Nb4Mo in P-1, No. 2 by GGA-PBEsol -> lattice constant a 3.220 Å, lattice constant b 5.384 Å, lattice constant c 5.386 Å, density 9.129 g/cm³, mean distance to the nearest neighbour 2.768 Å, mean distance from Mo to its 8 nearest neighbours 2.769 Å
Pb2SnSTe2 in P3m1, No. 156, 6 GPa by r²SCAN -> lattice constant a 4.306 Å, lattice constant c 10.48 Å, density 8.095 g/cm³, mean distance to the nearest neighbour 2.995 Å, longest distance from Pb to its first shell of neighbours 3.141 Å, change in volume -10.55 %